When PtIrMgSc (space group No. 99) is calculated with r²SCAN, the real dielectric function ε_1(633 nm) is -12 and the imaginary dielectric function ε_2(633 nm) is 17.

When La4GeSb2Se (space group No. 10) is calculated with r2SCAN+rVV10, the real dielectric function ε_1(633 nm) is 6.2 and the imaginary dielectric function ε_2(633 nm) is 8.3.

We ran r²SCAN on PtNiP (space group No. 11) and found that its real dielectric function ε_1(633 nm) is -2.8 and its imaginary dielectric function ε_2(633 nm) is 15.

We ran r²SCAN on Sc3Sn (space group I4/mmm) and found that its real dielectric function ε_1(633 nm) is 2.7 and its imaginary dielectric function ε_2(633 nm) is 19.

We ran r²SCAN on Pt10YLa (space group No. 47) and found that its real dielectric function ε_1(633 nm) is -7.3 and its imaginary dielectric function ε_2(633 nm) is 24.

We ran r²SCAN on IrFe2Si (space group No. 71) and found that its real dielectric function ε_1(633 nm) is 1.3 and its imaginary dielectric function ε_2(633 nm) is 19.

We ran r²SCAN on GaZn2Co5B2 (space group No. 127) and found that its real dielectric function ε_1(633 nm) is -1.6 and its imaginary dielectric function ε_2(633 nm) is 18.

When Sr3Pd7Zn2 (space group R-3m) is calculated with r²SCAN, the real dielectric function ε_1(633 nm) is -3.7 and the imaginary dielectric function ε_2(633 nm) is 21.

When Ba2Zn15Ga2 (space group R-3m) is calculated with r²SCAN, the real dielectric function ε_1(633 nm) is -19 and the imaginary dielectric function ε_2(633 nm) is 40.

When Zn4Au4Mg3 (space group No. 71) is calculated with r²SCAN, the real dielectric function ε_1(633 nm) is -24 and the imaginary dielectric function ε_2(633 nm) is 16.

When Fe4WTi (space group No. 216) is calculated with r²SCAN, the real dielectric function ε_1(633 nm) is 2.4 and the imaginary dielectric function ε_2(633 nm) is 34.

We ran r²SCAN on NiY2P (space group No. 38) and found that its real dielectric function ε_1(633 nm) is 5.5 and its imaginary dielectric function ε_2(633 nm) is 16.

We ran r²SCAN on Mg4Y2Ca3 (space group No. 164) and found that its real dielectric function ε_1(633 nm) is -4.9 and its imaginary dielectric function ε_2(633 nm) is 9.9.

When Ag9Pd2La3 (space group No. 71) is calculated with r²SCAN, the real dielectric function ε_1(633 nm) is -5.5 and the imaginary dielectric function ε_2(633 nm) is 11.

When GaIn2Ag8 (space group No. 12) is calculated with r²SCAN, the real dielectric function ε_1(633 nm) is -17 and the imaginary dielectric function ε_2(633 nm) is 13.

When Sc3CuGa3 (space group C2/m) is calculated with r²SCAN, the real dielectric function ε_1(633 nm) is -1.8 and the imaginary dielectric function ε_2(633 nm) is 14.

When AlNi4Sc (space group No. 216) is calculated with r²SCAN, the real dielectric function ε_1(633 nm) is -5.4 and the imaginary dielectric function ε_2(633 nm) is 14.

When AuPt3 (space group No. 166) is calculated with r²SCAN, the real dielectric function ε_1(633 nm) is -19 and the imaginary dielectric function ε_2(633 nm) is 21.

We ran r²SCAN on In5Sn (space group C2/m) and found that its real dielectric function ε_1(633 nm) is -38 and its imaginary dielectric function ε_2(633 nm) is 26.

When Ru6MgP4 (space group No. 187) is calculated with r²SCAN, the real dielectric function ε_1(633 nm) is 3.6 and the imaginary dielectric function ε_2(633 nm) is 24.

When ordered Ga0.5Al0.5 (space group No. 2) is calculated with r²SCAN, the real dielectric function ε_1(633 nm) is -65 and the imaginary dielectric function ε_2(633 nm) is 22.

When InPdPt2 (space group No. 123) is calculated with r²SCAN, the real dielectric function ε_1(633 nm) is -8.4 and the imaginary dielectric function ε_2(633 nm) is 27.

We ran r²SCAN on AlCrY2C (space group No. 123) and found that its real dielectric function ε_1(633 nm) is 7.3 and its imaginary dielectric function ε_2(633 nm) is 20.

We ran r2SCAN+rVV10 on Ba3Zn2Bi2Sb2 (space group C2/m) and found that its real dielectric function ε_1(633 nm) is 17 and its imaginary dielectric function ε_2(633 nm) is 12.